formula, space group, functional, result
hexagonal Mo4ZnAlC2, "P-6m2, No. 187", DFT-r2SCAN, volume 13.2 Å³/atom
tetragonal Ba2AgAu4Sn3, "P-4m2, No. 115", DFT-r2SCAN, field gradient Vzz (Ba) -1.71 ×10²¹ V/m²; field gradient's asymmetry (Ba) 0.36; quadrupole coupling size (Ba) 9.75 MHz; highest NQR line (Ba) 4.98 MHz; field gradient Vzz (Ag) 7.73 ×10²¹ V/m²; field gradient's asymmetry (Ag) 0.00
MgTa3Ru4, Pmmm, DFT-r2SCAN, "electrons per atom (filled shells, Ta 5d) 3.8; band centre from the Fermi level (filled shells, Ta 5d) -3.82 eV; electrons per atom (filled shells, Ru 4d) 7.4; band centre from the Fermi level (filled shells, Ru 4d) -3.47 eV"
tetragonal Ca2MnO4, "I4/mmm, No. 139", r2SCAN+U, bulk modulus 159 GPa